Simulation summary

BaIrP [P213, no. 198] was studied in r²SCAN+rVV10, where its bulk modulus B_0 equals 105 GPa. HgAu2SnTe4 [Pc, no. 7] was studied in r²SCAN+rVV10, where its bulk modulus B_0 equals 21 GPa. K2Ti6O12S [C2/m, no. 12] was studied in r²SCAN+rVV10, where its bulk modulus B_0 equals 54 GPa. Within r²SCAN+rVV10, RbTlPb2F6 [Pmc21, no. 26] is found to have a bulk modulus B_0 of 25 GPa. ReNi2Ir [I-4m2] was studied in PBE, where its bulk modulus B_0 equals 294 GPa. MgNiN [P42/mmc, no. 131] was studied in PBE, where its bulk modulus B_0 equals 125 GPa. Within r2SCAN, Pt3B2 [Pbcn, no. 60] is found to have a bulk modulus B_0 of 242 GPa. VB4 [Pnnm] was studied in r2SCAN, where its bulk modulus B_0 equals 231 GPa.